Simulation summary

When Zr6NiAu2 in P-62m is calculated with r²SCAN, the intensity reflection coefficient at 450 nm is 53 %, the intensity reflection coefficient at 550 nm is 60 %, the intensity reflection coefficient at 633 nm is 55 % and the intensity reflection coefficient at 650 nm is 55 %.
We ran r²SCAN on VIr6Al5 in Immm and found that its magnitude of the spin contribution to the vanadium magnetic moment in the presence of SOC is 1.77 Bohr magnetons.
We ran r²SCAN+rVV10 on KTcP in P4/nmm and found that its plasma energy ħω_p is 3.31 eV, its root mean square (RMS) electron velocity on the Fermi surface is 4.17 ×10⁵ m/s, its figure of merit ρ0λ is 19.9 ×10⁻¹⁶ Ω m², its minimum plasma frequency is 1.71 eV, its ωp,max is 3.87 eV and its ρλ product along the best axis is 15.0 ×10⁻¹⁶ Ω m².
When Sc3Ru3Ge2B in P-62m is calculated with r²SCAN, the CIE 1976 lightness is 76, the a* is 4, the CIELAB yellow-blue coordinate b* is 3 and the C* (CIELAB color) is 5.
When AuInSe2 in I-42m is calculated with r²SCAN+rVV10, the electron DOS effective mass is 0.40 mₑ, the effective density of states at the conduction band edge at room temperature is 6.3e+18 cm^-3, the spacing of the two lowest CBs is 1.10 eV, the hole mass is 1.3 mₑ, the mh* (DOS) is 3.8 mₑ and the Nv at room temperature is 1.9e+20 cm^-3.
When Mn2NiAl3 in P4/mmm is calculated with r²SCAN (remark: metallic, and in good metals electrons carry most of the heat), the bulk-to-shear modulus ratio is 1.33, the longitudinal wave velocity is 6.28 km s⁻¹, the speed of sound (transverse waves) is 3.85 km s⁻¹, the average sound velocity is 4.25 km s⁻¹, the characteristic Debye temperature Θ is 537 K and the κL,min is 1.4 W m-1 K-1.
When Sc3MgZn4 in I4/mmm is calculated with r²SCAN, the nearest-neighbour Mg–Zn distance is 2.83 Å and the nearest-neighbour Sc–Zn distance is 2.83 Å.
We ran r²SCAN+rVV10 on LiEuSb in Pnma and found that its elastic constant C11 is 70.4 GPa, its elastic constant C12 is 20.9 GPa, its elastic constant C13 is 18.7 GPa, its elastic constant C22 is 88.3 GPa, its elastic constant C23 is 25.7 GPa and its elastic constant C33 is 64.7 GPa.
When ZrRh6Ga5 in Cmmm is calculated with r²SCAN, the avg. Bader charge (Zr) is 1.71 e, the avg. Bader charge (Rh) is -0.75 e and the avg. Bader charge (Ga) is 0.56 e.
When CeFe2P2 in I4/mmm is calculated with r²SCAN, the P 3p-band center vs. EF (occupied states) is -4.65 eV.
When Mn2CrSi in Fm-3m is calculated with r²SCAN, the ε″ (interband, 0.5 eV) is 37, the ε″ (interband, 0.75 eV) is 16, the ε″ (interband, 1 eV) is 16, the ε″ (interband, 1.25 eV) is 16, the ε″ (interband, 1.5 eV) is 14 and the ε″ (interband, 2 eV) is 19.
We ran r²SCAN on Sr3LaAg4 in P4/mmm and found that its unscreened Drude plasma energy is 4.28 eV, its minimum unscreened plasma energy over polarizations is 3.83 eV, its lowest plasmon excitation energy is 10.23 eV, its −ε′/ε″ (633 nm) is 0.20, its opaque-surface solar absorptance α_sol is 40 % and its visible light transmission (VLT) through a 10 nm film is 45 %.